Task: estimate the optB88-vdW//r2SCAN+rVV10 result for the reaction Mo(CO)6 → Mo(CO)5* + CO on (111) face of TiN with a complete fluorine adlayer in the bulk-continuation nitrogen sites (0.93 nm² supercell) (remark: r2SCAN+rVV10 missed its lab check on barriers; the saddle may be that of another motion).
Answer: activation barrier (from the adsorbed state) 1.52 eV and transition-state energy (relative to the separated reactants) 1.01 eV

Q: What does RPBE//r2SCAN+rVV10 give for the reaction OH* + CF3COOH → O2CCF3* + H2O (surface group's replacement) on alpha-cristobalite SiO2 (101) surface, single silanol coverage 4.9 /nm² (1.63 nm² surface cell) (remark: not checked against measurements; a higher saddle may lie on the way; the saddle covers only a later part of the step)?
A: The activation barrier (from the adsorbed state) is 1.26 eV, the transition-state energy (relative to the separated reactants) is 1.07 eV and the reverse barrier (from the adsorbed products) is 0.83 eV.

Task: estimate the optB88-vdW//r2SCAN+rVV10 result for the reaction MoOCl4* + H2 → MoHOCl3* + HCl on amorphous Ta2O5 substrate (OH coverage 4.7 nm⁻²) bearing the MoCl4* and Cl* fragments of MoCl5 in a relaxed configuration where Mo has pulled one O off the surface (1.27 nm² supercell) (remark: not checked against measurements; one patch of a glass that a learned potential made; the precursor's own reaction is doubtful; the reference surface relaxed to a lower form; the slab has a lower form).
Answer: activation barrier (from the adsorbed state) 1.26 eV, transition-state energy (relative to the separated reactants) 1.13 eV, reaction energy (from the separated reactants to the adsorbed products) 0.85 eV, reaction energy (from the separated reactants to the separated products) 1.30 eV and desorption energy of the gaseous product 0.44 eV

Q: What does RPBE//r2SCAN+rVV10 give for the reaction H* + H* → H2(g) (recombinative desorption) at two top atoms that surface each other across a trough (Ge-H and Ge-H) on H-terminated Si(110) (1.25 nm² surface cell) (remark: r2SCAN+rVV10 missed its lab check on barriers)?
A: The activation barrier is 1.68 eV and the reverse barrier (from the adsorbed products) is 0.26 eV.

Task: estimate the ωB97M-V//r2SCAN+rVV10 result for the reaction AlMe2* → AlMe* + Me* (further dissociation; following AlMe3 → AlMe2* + Me*; the grafted Al is bonded to two O of the surface) on bare amorphous InGaZnO4 (1.16 nm² surface cell) (remark: not checked against measurements; one patch of a glass that a learned potential made).
Answer: activation barrier 0.33 eV and reverse barrier 0.89 eV

Q: What does HSE06-D3(BJ)//r2SCAN+rVV10 give for the etch step (*Si)2(*SiCl)Si• + BCl3(g) → (*Si)2(*SiCl)SiCl + BCl2(g) (the dangling bond taking Cl from BCl3) on Si(100)-(2×1):Cl with one Cl on each dimer atom (1.18 nm² surface cell) (remark: this method missed its lab check on barriers; semilocal DFT tends to lower or remove radicals' barriers)?
A: The activation barrier (from the adsorbed state) is 1.15 eV, the transition-state energy (relative to the separated reactants) is 0.77 eV, the reverse barrier (from the adsorbed products) is 0.13 eV and the overall barrier (largest rise from any state to a later one, desorption included) is 1.29 eV.

Q: What does rev-vdW-DF2//r2SCAN+rVV10 give for the reaction PCl3 → PCl2* + Cl* on Ge(100)-(2×1):H with one H per dimer atom (1.28 nm² supercell) (remark: r2SCAN+rVV10 missed its lab check on barriers; a lower path may exist; a structure isn't fully relaxed; other bonds change too; the saddle may be that of another motion)?
A: The activation barrier (from the adsorbed state) is 1.81 eV and the transition-state energy (relative to the separated reactants) is 1.53 eV.

Task: estimate the ωB97M-V//r2SCAN+rVV10 result for the reaction O-H* + SiH4 → O-SiH3* + H2 on a-Al2O3 (7.2 OH/nm²) (1.11 nm² supercell) (remark: r2SCAN+rVV10 missed its lab check on barriers; a higher saddle may lie on the way; an unconfirmed saddle; includes a surface proton's move; one patch of a glass that a learned potential made; other bonds change too; the slab has a lower form).
Answer: activation barrier (from the adsorbed state) 1.06 eV

Task: estimate the r2SCAN+rVV10 result for the reaction Si-O + H2O → Si-OH + H-O of one molecule with one Si-O bond in amorphous Zn2SiO4 network (for cleavage of one typical Si–O bond of length 1.66 Å, Si center bound to 4 O, departing O bound to 2 Si and 1 Zn, angles at O of 120° and 121° to the bond) (remark: barely checked against measurements; a learned potential made the glass; other bonds change too; probably about 0.2 eV too low, to judge by coupled cluster on molecules; the search is unsure in glasses with a metal; the highest of 2 saddles; includes the molecule's move from another atom, where it may react more easily).
Answer: activation barrier (from the molecule's lowest state beside the bond) 1.58 eV

Q: What does PBE0-D3(BJ) on r2SCAN+rVV10 geometries give for the reaction Si-O + NH3 → Si-NH2 + H-O of one molecule with one Si-O bond in amorphous SiOCN with 11 at.% H (Si40O40N18C10H14 model) (at the bond with the lowest TS energy found) (remark: barely checked against measurements; the glass is a bond-switching model; probably about 0.2 eV too low, to judge by coupled cluster on molecules)?
A: The activation barrier (from the molecule's lowest state beside the bond) is 0.98 eV.

Task: estimate the ωB97M-V//r2SCAN+rVV10 result for the reaction N-H* + MoCp2H2 → N-MoH2(C5H5)* + CpH (MoCp2H2 = bis(cyclopentadienyl)dihydridomolybdenum) on amorphous Si3N4 with 4.3 NH2 and 4.3 NH per 100 Å² of surface (1.16 nm² supercell) (remark: r2SCAN+rVV10 missed its lab check on barriers; its edge-sharing tetrahedra may be unusually reactive; one patch of a glass that a learned potential made; the slab has a lower form).
Answer: activation barrier (from the adsorbed state) 2.75 eV and transition-state energy (relative to the separated reactants) 1.79 eV

Task: estimate the optB88-vdW//r2SCAN+rVV10 result for the reaction Ru(dmpd)2 → Ru(dmpd)* + dmpd* (Ru(dmpd)2 = bis(2,4-dimethylpentadienyl)ruthenium) on native oxide of molybdenum, modeled as amorphous MoO3 with 4.1 OH per nm² (1.46 nm² supercell) (remark: r2SCAN+rVV10 missed its lab check on barriers; a structure isn't fully relaxed; from a constrained structure, not a true saddle; includes a surface proton's move; its electronic state is in doubt; one patch of a glass that a learned potential made).
Answer: activation barrier (from the adsorbed state) 2.38 eV